Simulation summary

compound	space group	case	method	remark	result
zinc-blende GaP	F-43m	N on P's site next to O on P's site, charge 0, spin 1/2, about Cs symmetry, nucleus: Ga with 1 N at 2.05 Å and 2 P at 2.43 Å, with the most spin	r2SCAN on HSE06 geometries	the isotropic part lacks core polarization; in a test radical the isotropic part was over 25% off the all-electron value	isotropic ⁶⁹Ga hyperfine coupling a 2251 MHz; axial ⁶⁹Ga hyperfine coupling b (A∥ = a + 2b) 77.7 MHz
NH$_{3}$ on CH$_{2}$CHCH$_{2}$-precovered Mo(321) (2.7 CH$_{2}$CHCH$_{2}$/nm²)	-	cell cross-section 1.11 nm^2	rev-vdW-DF2	this method missed its lab check on clean surfaces	adsorption energy (negative if bound) -0.84 eV; change in adsorption energy from the clean surface (positive if weaker) 0.35 eV
reaction CH* → C* + H* on Al/Cu-terminated θ-CuAl2(101)	-	-	RPBE//rev-vdW-DF2	not checked against measurements; the surface itself rearranges	reaction energy (each species adsorbed separately) 0.29 eV
a free-standing (101) film of 8 cation layers cut from polar orthorhombic (Pca21) Hf0.5Zr0.5O2	-	polar axis c, Hf and Zr in alternate planes, with 2 × (O replaced by 2 F) on each face per 37 Å² cell	LDA on r2SCAN+rVV10 geometries	not checked against measurements; includes the effect of the field from its faces' net charge; the bare film is only metastable; it may have no barrier to the lower form; only metastable	energy change from the bare film (per O replaced by 2 F, taking up HF and giving off H2O, negative if favorable) -2.649 eV